Calculated properties

cubic niobium carbide
functional: GGA-PBEsol
heat of formation: -0.64 eV/atom
experiment: formation enthalpy -139.8 kJ/mol (fcc, 298 K)

MoPt4Si6Zr (No. 6)
functional: PET-OMat-S (machine-learned potential)
average volume per atom: 15.7 Å³/atom

Ta2Nb3MoC6 (P3m1)
functional: r²SCAN
remark: doubtful: it includes the strain energy of another functional's geometry
heat of formation: -0.58 eV/atom

Ag4ClI3 (Cm), at 0.5 GPa
functional: GGA-PBE
average volume per atom: 34.1 Å³/atom

AlGa3O6 (No. 146), +2% biaxial strain in the (0001) plane
functional: LDA
hole effective mass (harmonic mean over directions): 1.631 mₑ
energy relative to the unstrained structure: 11.83 meV/atom
average in-plane stress (σ_xx + σ_yy)/2 (tensile > 0): 9.904 GPa

Mg4N4Ti (No. 215)
functional: GGA-PBE
theoretical energy gap: 2.29 eV

HfN3NbZr (No. 44)
functional: PW91
theoretical energy gap: 0.00 eV

GeSSeZn (No. 187)
functional: rev-vdW-DF2
average volume per atom: 26.9 Å³/atom

zinc germanium nitride (No. 160), at 5 GPa
functional: GGA-PBEsol
lowest optical-branch frequency at the BZ center (negative for an imaginary mode): 116.3 1/cm

B2 MnNi
functional: GGA-PBE
remark: doubtful
mean carrier speed at the Fermi energy: 3.213 10⁵ m/s

MoO3S6W2 (No. 65)
functional: r²SCAN
density of states within about 0.4 eV of the Fermi energy: 0.253 states/eV per atom

Pt2S3Tl (No. 164), -0.75% biaxial strain in the (0001) plane
functional: GGA-PBE
average volume per atom: 23.3 Å³/atom

CaO3W (No. 221)
functional: GGA-PBEsol
average volume per atom: 12.2 Å³/atom

BaS6SrTi2 (No. 187)
functional: GGA-PBE
average volume per atom: 22.7 Å³/atom

Cs6FeGe2O8 (No. 2)
functional: PBE+U
maximum atom-resolved spin moment: 3.720 μ_B

MoP (P63/mmc), +1.5% biaxial strain in the (10-10) plane
functional: GGA-PBEsol
unit cell dimension c: 12.93 Å
ρ: 7.319 g/cm^3
mean NN distance: 2.446 Å
shortest Mo–X distance (X in the first shell): 2.442 Å
maximum distance from Mo to its first-shell neighbors: 2.470 Å
out-of-plane strain normal to (10-10): -1.234 %
experiment: unstrained MoP (hexagonal, P-6m2): density 7.34 g/cm³ (298 K)